- corundum (Al2O3), F_i, charge -1: PBEsol (partly with r²SCAN force constants) + T-matrix (remark: not checked against measurements; the defect's scattering is probably a little low; a charged defect's resonance can depend on the cell's size) lowest resonant phonon-scattering frequency (sharp or broad, from the scattering phase shifts) 5.1 THz
- GaInZnO4 (R3m, #160), vacancy on Ga's site, ordered model, charge -3: PBEsol (partly with r²SCAN force constants) + T-matrix (remark: not checked against measurements; the defect's scattering is probably a little low; a charged defect's resonance can depend on the cell's size; the real, disordered material conducts heat much less well; a lower structure may have been missed; this charge state may not be the stable one) lowest resonant phonon-scattering frequency (sharp or broad, from the scattering phase shifts) 2.2 THz
- 4H-SiC, Na_C, 4H polytype, hexagonal (h) C site, charge +2, 1 unpaired electron, Na relaxed off the site, like an interstitial beside a vacancy: PBEsol (partly with r²SCAN force constants) + T-matrix (remark: not checked against measurements; the defect's scattering is probably a little low; a charged defect's resonance can depend on the cell's size; leaves out scattering by the defect's spin or reorientation; from a small supercell, whose images affect the defect strongly; rough, as a distortion around the defect is nearly unstable; sensitive to a small gap between the defect's levels) lowest resonant phonon-scattering frequency (sharp or broad, from the scattering phase shifts) 3.0 THz
- zincblende GeSi, Pt_Ge, ordered model, neutral: r²SCAN + T-matrix (remark: not checked against measurements; rough, as its electronic state depends on the k-points; the real, disordered material conducts heat much less well; rough, as an atom is too loosely held to be harmonic) lowest resonant phonon-scattering frequency (sharp or broad, from the scattering phase shifts) 0.66 THz
- beta-Si3N4, Mg_i, charge +2: r²SCAN + T-matrix (remark: not checked against measurements; the defect's scattering is probably a little low; a charged defect's resonance can depend on the cell's size; this method makes the pure crystal's conductivity far too high; rough, as an atom is too loosely held to be harmonic) lowest resonant phonon-scattering frequency (sharp or broad, from the scattering phase shifts) 3.0 THz
- wurtzite AlN (P63mc), interstitial Ni, neutral: HSE06 (partly with r²SCAN force constants) + T-matrix (remark: not checked against measurements) lowest resonant phonon-scattering frequency (sharp or broad, from the scattering phase shifts) 4.5 THz
- bixbyite In2O3, C_i, charge +4: PBEsol (partly with r²SCAN force constants) + T-matrix (remark: not checked against measurements; the defect's scattering is probably a little low; a charged defect's resonance can depend on the cell's size) lowest resonant phonon-scattering frequency (sharp or broad, from the scattering phase shifts) 2.0 THz
- zincblende GaAs, Pb_Ga, charge +1: PBEsol (partly with r²SCAN force constants) + T-matrix (remark: not checked against measurements; the defect's scattering is probably a little low; a charged defect's resonance can depend on the cell's size; from a small supercell, whose images affect the defect strongly) lowest resonant phonon-scattering frequency (sharp or broad, from the scattering phase shifts) 1.5 THz
- zincblende InP, C_i, charge +2: r²SCAN + T-matrix (remark: not checked against measurements; the defect's scattering is probably a little low; a charged defect's resonance can depend on the cell's size) lowest resonant phonon-scattering frequency (sharp or broad, from the scattering phase shifts) 1.2 THz
- α-Ga2O3 (R-3c), F on O's site, charge +1: PBEsol (partly with r²SCAN force constants) + T-matrix (remark: not checked against measurements; the defect's scattering is probably a little low; a charged defect's resonance can depend on the cell's size) lowest resonant phonon-scattering frequency (sharp or broad, from the scattering phase shifts) 6.4 THz
- BN (F-43m, #216), O_i, charge -2: HSE06 (partly with r²SCAN force constants) + T-matrix (remark: not checked against measurements; the defect's scattering is probably a little low; a charged defect's resonance can depend on the cell's size) lowest resonant phonon-scattering frequency (sharp or broad, from the scattering phase shifts) 10 THz
- MgO (Fm-3m), C on Mg's site, charge +2, C relaxed off the site: r²SCAN + T-matrix (remark: not checked against measurements; the defect's scattering is probably a little low; a charged defect's resonance can depend on the cell's size) lowest resonant phonon-scattering frequency (sharp or broad, from the scattering phase shifts) 5.8 THz
- diamond (C), O_C, charge -1, 1 unpaired electron: r²SCAN + T-matrix (remark: not checked against measurements; leaves out scattering by the defect's spin or reorientation; rough, as its spin state depends on the k-points) lowest resonant phonon-scattering frequency (sharp or broad, from the scattering phase shifts) 9.7 THz
- AlSb (F-43m, #216), Na_Al, charge -2: r²SCAN + T-matrix (remark: not checked against measurements; the defect's scattering is probably a little low; a charged defect's resonance can depend on the cell's size) lowest resonant phonon-scattering frequency (sharp or broad, from the scattering phase shifts) 1.2 THz
- wurtzite ZnO (P63mc, #186), As_Zn, charge +3: r²SCAN + T-matrix (remark: not checked against measurements; the defect's scattering is probably a little low; a charged defect's resonance can depend on the cell's size) lowest resonant phonon-scattering frequency (sharp or broad, from the scattering phase shifts) 2.3 THz